First-principles data

Q: What does r2SCAN+rVV10 give for ordered LiMg₀.₅Cd₀.₅P in P4̄m2?
A: The enthalpy of formation is -0.72 eV atom⁻¹.

Task: estimate the r2SCANh result for Ga₁₅Mo₈AsO₄₈ in Fmm2 (remark: the magnetic order is undecided).
Answer: net spin moment 0.00 μB per atom